Computed values

double perovskite Ba2GdO6Ru
functional: hybrid DFT (HSE06)
calculated band-gap energy: 2.19 eV